The reaction SiH3* → SiH2* + H* (decomposition of an adsorbed fragment; the group's H moves to a surface C atom that is bonded to its site) at the two atoms of one dimer (C-SiH3 and bare C) on otherwise H-terminated diamond(001)-(2×1) surface (A = 1.01 nm² per surface cell) was studied in transition-state theory on r2SCAN+rVV10 (remark: this method missed its lab check on barriers), where its log10 of the rate constant of crossing the barrier in s⁻¹ (700 °C) equals 8.2, its log10 of the rate constant of crossing the barrier in s⁻¹ (900 °C) equals 9.0 and its log10 of the rate constant of crossing the barrier in s⁻¹ (1100 °C) equals 9.6.
the gas-phase reaction Rh(iPr-amd)(CO)2 → Rh(iPr-amd)(CO) + CO (iPr-amd: N,N'-diisopropylacetamidinato) was studied in a collision-limit estimate on r2SCAN-D4//PBE0-D3(BJ) (remark: not checked against measurements), where its log10 of an upper bound on the high-pressure rate constant in s⁻¹ (400 °C) equals -0.6.
the complex of B(CH2)(CH3)2 with NH3 produced in the gas-phase abstraction reaction between B(CH3)3 and NH2 (multiplicity = 2) was studied in ωB97M-V//ωB97X-D3(BJ) (remark: not checked against measurements), where its enthalpy at 298 K relative to the separated reactants equals -84.6 kJ/mol.
Within r2SCAN+rVV10, the etch step *YBr + HBr(g) → *YBr-Br + H (on 1 O) (HBr splitting its H-Br bond; once the site has reacted with 1 HBr) on adsorbate-free bixbyite Y2O3(111) (simulation cell of 1.94 nm²) (remark: not checked against measurements; no saddle was found) is found to have an activation barrier (from the start of the path) of 0.00 eV.
Within HISS, a regular Si-O bond near the interface of SiO2-covered polar 4H-SiC faces (model 3) (0.2 Å into the amorphous SiO2 from interface 1, the Si face, (0001), of 4H-SiC against SiO2, total charge 0, reaction: Si-O + H2O → Si-OH + H-O) (remark: one path at one site in one model; a route with other bond changes is lower; an end point may not be fully relaxed; HSE06 and r2SCAN have different tops; not checked against measurements) is found to have a forward barrier of 1.65 eV and a reverse barrier of 1.88 eV.
A C atom (in C9H17N2Zr; bonded to H, 2 C and Zr; one of 5 alike) of reacted ZrCp(NMe2)3 (split into C9H17N2Zr (on Mo and O) and C2H6N (on Mo)) on Mo(110), with half a layer of O in threefold hollows (2×1) (coverage 0.89 per nm²) was studied in r2SCAN ΔSCF on r2SCAN+rVV10 geometries (remark: not checked against measurements; other products may be lower), where its core-level C 1s binding-energy shift (relative to C bonded to H, 2 C and Zr in gaseous ZrCp(NMe2)3, after adding the adsorbate-free surface's work function) equals 0.17 eV.
solid Ag3(C5ClF6N2)3 (C5ClF6N2 has SMILES FC(F)(F)c1n[n-]c(C(F)(F)F)c1Cl) (molecular crystal, space group Pbca, 8 formula units per primitive cell, an ordered model of a disordered crystal) was studied in rev-vdW-DF2, where its mean Ag-N bond length equals 2.089 Å, its shortest intermolecular F-C contact equals 2.98 Å, its shortest intermolecular Cl-F contact equals 3.04 Å, its shortest intermolecular F-N contact equals 2.94 Å and its shortest intermolecular Ag-F contact equals 3.01 Å.
Within r2SCAN+rVV10, the etch step *TiF + *O + HF(g) + H2O(g) → *TiF-F + *O-H + H2O(g), where F is shared with Ti (HF splitting its H-F bond over TiF and O, with H2O as the proton's relay) on fluorinated anatase TiO2(101) carrying 5.2 on-top (terminal) and 5.2 bridging F per square nanometre (at a site with one Ti that starts bonded to O at 1.86, O at 1.93, O at 1.93, O at 1.96, O at 2.00 and F at 1.98 Å, 1.16 nm² cell) is found to have a length of the new Ti-F bond in the product of 2.03 Å and a length of the new O-H bond in the product of 0.98 Å.
The Ca-In pair (Ca(Ga)–In(Ga)) in gallium(III) nitride (charge 0, spin 1/2, about C1 symmetry, nucleus: N with 3 Ga at 1.95 to 1.98 Å and 1 Ca at 2.26 Å, with the most spin) was studied in r2SCAN on HSE06 geometries, where its quadrupole coupling eQVzz/h of ¹⁴N equals 2.58 MHz and its net spin on the atom (in its Voronoi cell) equals 0.626 electrons.
A Cl atom (bonded to Hf, and to Si of the surface; Cl-Hf 2.69 Å, Cl-surface Si 2.26 Å) of intact adsorbed HfCp2Cl2 on dehydrated amorphous SiO2 with strained, exposed Si sites and 1.4 free OH/nm² (coverage = 0.69/nm2) was studied in PBEsol ΔSCF on r2SCAN+rVV10 geometries (remark: not checked against measurements; one small patch, and a learned potential made the glass; the surface is metastable, as it has a lower form), where its core-level Cl 2p3/2 binding-energy shift (relative to Cl bonded to Hf in gaseous HfCp2Cl2) equals 1.33 eV.
an O vacancy with added F near the interface of GeO2 on Ge(001) (0.4 Å into the amorphous GeO2 from interface 1) was studied in r2SCAN (remark: one site in one model; shallow levels aren't counted), where its stable charge with the Fermi level at the VBM of Ge equals 1 e and its stable charge with the Fermi level at the CBM of Ge equals 0.00 e.
Within r2SCAN on r2SCAN+rVV10 geometries, a surface As atom (bonded to 3 Ga, and to B of the adsorbate; 0.3 Å below the adsorbate-free surface's top heavy atom) beside intact adsorbed BCl3 on bare, unpassivated (110) GaAs (coverage = 0.74/nm2) is found to have a Bader charge of As (ground state) of -0.58 e and a Bader charge of As (with the core hole, counting its charge) of -0.73 e.
the reactant complex of the gas-phase protolysis Hf(CH3O)2(OH)2 + H2O → Hf(CH3O)(OH)3 + CH3OH (singlet) was studied in ωB97X-D3(BJ), where its entropy at 298 K and 1 bar relative to the separated reactants equals -162.6 J/(mol K) and its total Hirshfeld charge on the first reactant's atoms equals -0.16 e.
Within r2SCAN+rVV10, the ligand transfer F* + Al(C2H5)3 → C2H5* + AlF(C2H5)2, which hands C2H5 to a top Hf atom (originally bonded to 5 F and 1 O) on a-HfO2 with an areal fluorine density of 6.7×10¹⁴ cm⁻² (surface area of 1.19 nm² per cell) (remark: not checked against measurements; one patch of a glass that a learned potential made; the surface is metastable, as it has a lower form) is found to have an energy of the most strongly bound state found (relative to the separated reactants) of -2.04 eV and a reaction energy (from the most strongly bound state found to the separated products) of 2.16 eV.
The Cl-P pair (Cl(Se)–P(Se)) in 2H-tungsten(IV) selenide (2H polytype, at the measured lattice, charge 0, C3v symmetry, atom: the defect's Cl, with 3 W as neighbours) was studied in r2SCAN, where its single-atom (Einstein) wavenumber (stiffest axis, with all other atoms held) equals 282 cm-1, its single-atom (Einstein) wavenumber (middle axis, with all other atoms held) equals 267 cm-1 and its single-atom (Einstein) wavenumber (softest axis, with all other atoms held) equals 264 cm-1.
the reaction SiH2Cl2* → SiH2Cl* + Cl* on Si-terminated CoSi2(111) precovered with 3.4 (EtCp) per nm² (1.49 nm² cell) was studied in harmonic transition-state theory on RPBE//rev-vdW-DF2 (remark: the layer rearranges into a lower form than its reference; the layer has a lower arrangement that the search missed; only an estimate, as no saddle converged), where its log10 of the backward rate constant in s⁻¹ (300 °C, per site at unit coverages) equals 2.4.
CH3CH2OH* → CH2CH2OH* + H* on Rh(111) with 1.3 hfac ligands per nm² preadsorbed (1.57 nm² cell, hfac: hexafluoroacetylacetonate) was studied in harmonic transition-state theory on rev-vdW-DF2 (remark: this method missed its lab check on clean surfaces' barriers), where its log10 of the forward rate constant in s⁻¹ (200 °C) equals 6.5, its log10 of the forward rate constant in s⁻¹ (300 °C) equals 7.5, its log10 of the forward rate constant in s⁻¹ (400 °C) equals 8.2 and its log10 of the backward rate constant in s⁻¹ (300 °C, per site at unit coverages) equals 7.9.
polar orthorhombic (Pca21) Hf0.5Zr0.5O2 with Eu on 18.8% of the cation sites and compensating vacancies on 4.69% of the O sites (unstressed, disorder represented by a single Hf13Zr13Eu6O61 quasirandom cell) was studied in HSE06 on r2SCAN+rVV10 geometries (remark: not checked against measurements; the polar phase is strongly distorted; a more distorted form of the stress-free polar phase is lower; 4f levels left out), where its calculated band gap (counting any defect levels) equals 5.30 eV.
Within HSE06, substitutional Ga on the Si site near the interface of Si3N4 on the polar faces of GaN (0.8 Å into the amorphous Si3N4 from interface 2, the N face, (000-1), of GaN against Si3N4, at a site bonded to 4 N, Fermi level at the VBM of GaN, against α-Ga and Si) (remark: one site in one model; a hybrid's energy for a metal is a doubtful reference; not checked against measurements) is found to have a formation energy (charge 0) of 3.51 eV and a formation energy (charge -1) of 4.32 eV.
a V_O–H pair near the amorphous SiO2/β-Ga2O3(-201) heterointerface (at a depth of 1.0 Å inside the β-Ga2O3, measured from interface 1) was studied in HISS (remark: one site in one model; a metastable level in HSE06; the same calculation in HSE06 missed its lab check), where its transition level above valence band of β-Ga2O3 (0/-1) equals 5.06 eV.
An In atom (bonded to 6 O; 2.59 Å from the defect) at interstitial H (charge -1; as a hydroxyl; nearest metals In at 2.6 Å, In at 2.6 Å, In at 2.6 Å, Ga at 2.7 Å and Zn at 2.9 Å) in amorphous In-Ga-Zn oxide (In:Ga:Zn = 5:1:6) was studied in HSE06 on r2SCAN geometries (remark: such values missed their lab check, which had only other elements; a learned potential made the glass; it may ionize in a larger cell; metals trap two of the electrons, and in HSE06 such forms are almost never as stable as charge +1; includes a lasting rearrangement of the glass), where its quadrupole coupling C_Q of ¹¹⁵In equals 133 MHz.
Interstitial Ni in corundum (aluminium oxide) (charge +2, spin 1, about S6 symmetry, nucleus: Al with 6 O at 1.82 to 1.98 Å and 1 Ni at 2.24 Å, 2.24 Å from the atom with the most spin, mean of 2 alike) was studied in HSE06 (remark: the isotropic part lacks core polarization), where its isotropic ²⁷Al hyperfine coupling a equals -5.38 MHz and its axial ²⁷Al hyperfine coupling b (A∥ = a + 2b) equals 1.11 MHz.
Within DD-RSH-CAM, Ba on Mo's site in 3R-MoS2 (R3m) (remark: a further charge may be stable) is found to have a highest stable charge of 0.00 e.
the aqueous cleavage of the Si-O bond of Si((CH2)3NH2)(OH)2-OSiH3 (a cluster model of a low-k film or a silane's monolayer) by H3PO4 (microsolvated by 3 extra waters, 1 mol/L etchant, associative route) was studied in r2SCAN-D4/SMD//B3LYP-D4 (remark: this method missed its lab check; the change with temperature is unreliable), where its log10 of the Eyring rate per bond in s⁻¹ (80 °C, 1 mol/L of etchant) equals 4.7 and its log10 of the Eyring rate per bond in s⁻¹ (160 °C, 1 mol/L of etchant) equals 6.1.
a Ga vacancy near the interface of SiO2 on the polar faces of GaN (3.3 Å into the GaN from interface 1, the Ga face, (0001), of GaN against SiO2) was studied in HSE06 (remark: one site in one model; a metastable level; the defect moves or rebonds away from this site; a broken-symmetry spin state; this method missed its lab check), where its transition level above valence band of GaN (+2/+1) equals 1.12 eV.
a Si dangling bond (backed by two Si and one O) with added F near the interface of HfO2/SiO2 on Si(001) (model 2) (interface 1 (SiO2 on the upper Si(001) face), 0.6 Å into the Si) was studied in HSE06 (remark: one site in one model; the site was built around H, so may be tight; a lower structure may be missing; not checked against measurements), where its passivation reaction energy (negative if exothermic) exchanging atoms with F2 molecules (Fermi level at mid-gap of Si) equals -5.45 eV and its passivation reaction energy (negative if exothermic) from HF, releasing 1/2 H2 (Fermi level at mid-gap of Si) equals -2.55 eV.
Within harmonic transition-state theory on optB88-vdW//rev-vdW-DF2, the reaction MoH(Cp)* → MoH* + (Cp)* on Si-terminated Mo5Si3(110) (remark: the same calculation in rev-vdW-DF2 missed its lab check on barriers; the saddle has no imaginary mode on a rigid slab) is found to have a log10 of the forward rate constant in s⁻¹ (200 °C) of -14.9, a log10 of the forward rate constant in s⁻¹ (300 °C) of -10.0, a log10 of the forward rate constant in s⁻¹ (400 °C) of -6.6 and a log10 of the backward rate constant in s⁻¹ (300 °C, per site at unit coverages) of 11.1.
Within LAK ΔSCF on r2SCAN geometries, a Ga atom (with a share of the trapped electrons; neighbours O at 1.86, 1.88 and 2.12 Å; nearest metal Ga at 2.37 Å; 1.75 Å from the defect) at an O vacancy with one H 3.0 Å away (charge -1; as H on metal; the missing O was bonded to 3 Ga; the metals nearest to the vacant site are Ga at 1.0 Å, Ga at 1.8 Å, Ga at 2.5 Å, Ga at 3.0 Å and Ga at 3.2 Å) in glassy Ga2O3 (remark: not checked against measurements; a learned potential made the glass; metals trap two of the electrons; includes a lasting rearrangement of the glass; without the cell's charged background, about 0.2 eV higher per unit of positive charge) is found to have a core-level Ga 2p binding-energy shift (relative to its element's mean in the defect-free film) of -0.36 eV.
An ordered monolayer of the thiol C12H23F3S (R-SH → RS* + H*, R = 12,12,12-trifluorododecyl, H* on a surface anion) on clean monoclinic ZrO2(-111) (packing density 4.51 molecules/nm², 2 per supercell) was studied in optB88-vdW on rev-vdW-DF2 geometries (remark: not checked against measurements; protons moved, so the layer isn't quite the equation's product), where its reaction energy per molecule (from the uncoated surface and the gas, negative if favourable) equals -2.29 eV.
TiO2 in the anatase structure with 1 Ti vacancy accompanying 4 Ti-site P per 16 formula units (space group P1, lowest-energy configuration sampled, fully relaxed at zero pressure, a ≤ b in the parent anatase frame, single domain, strain held fixed, 0 K) was studied in r2SCAN+rVV10 with PBEsol's Born charges and ε∞ (remark: this method missed its lab check), where its lowest principal static permittivity equals 14.8, its middle principal static permittivity equals 24.6 and its highest principal static permittivity equals 30.9.
a single Nb adatom on θ-TaN(0001) where NH fills every position of the next N was studied in rev-vdW-DF2 (remark: the same calculation in r2SCAN+rVV10 missed its lab check on barriers; the adatom is metastable, as it's lower once it enters or rearranges the surface; it has partly or wholly broken a bond of the surface; an idealized termination), where its hopping diffusion barrier in the easiest direction equals 1.961 eV.
Within PBEsol on HSE06 geometries, a pair made of substitutional Al on the Si site and substitutional vanadium on the Si site in 4H-carborundum (No. 186) (4H polytype, charge -1, spin 1/2, on the hexagonal site of Si and the quasi-cubic site of Si, about Cs symmetry, nucleus: Si with 4 C at 1.85 to 1.90 Å, 3.11 Å from the atom with the most spin, mean of 2 alike) (remark: the isotropic part lacks core polarization) is found to have an isotropic ²⁹Si hyperfine coupling a of -31.8 MHz and an axial ²⁹Si hyperfine coupling b (A∥ = a + 2b) of -1.93 MHz.